Simulation summary

[RPBE] Cu at the Σ7 (21-30)[0001] symmetric tilt grain boundary in hcp Ru, 1.64 solute atoms per nm² (remark: the same calculation in r2SCAN missed its lab check): solute segregation energy from its most stable site in bulk Ru to the most favourable segregation site (negative for exothermic segregation) = -0.62 eV